compound, symmetry, system, theory, result
Al₅As₂P₃, "R3m, no. 160", +2.4% isotropic strain within the (0001) plane, r²SCAN, "lowest zone-center optical phonon frequency (negative if imaginary) 61.36 cm⁻¹; lattice thermal conductivity at 300 K, averaged over x, y and z 47.41 W/(m·K); basal-plane (⊥ c) lattice thermal conductivity at T = 300 K 56.93 W/(m·K); orientation-averaged phonon thermal conductivity at 300 K for isotopically pure material 47.41 W/(m·K)"
SeTeZn₂, "Cm, no. 8", +2.4% isotropic strain within the (001) plane, r²SCAN, lowest zone-center optical phonon frequency (negative if imaginary) 38.36 cm⁻¹
AuSbSn, "F-43m, no. 216", -, PBEsol+D3, lowest zone-center optical phonon frequency (negative if imaginary) 98.25 cm⁻¹
Ta2Ni, I4/mmm, -, N12, lowest zone-center optical phonon frequency (negative if imaginary) 106.0 cm⁻¹